DFT results

Task: estimate the r²SCAN result for calcium lead zirconium oxide (CaPbZr₂O₆) (P1, No. 1).
Answer: r2SCAN high-frequency relative permittivity 4.91

Q: What does r2SCAN+D4 give for As₈S₃ (R3̄m, No. 166)?
A: The crystallographic density D_x is 4.73 g/cm³, the signed distance to the hull of all other phases (positive above) is 61 meV per atom and the DOS at the Fermi level is 0.09 per eV per atom.